Q: What does MS-B86bl give for BaCaRh6Ge4 (space group P6/mmm)?
A: The energy of formation is -0.7 eV/atom.